compound, space group, functional, remark, K0 [GPa]
K2NaFeBr6, Fm-3m, PET-OMat-S (machine-learned potential), not the ground state, 20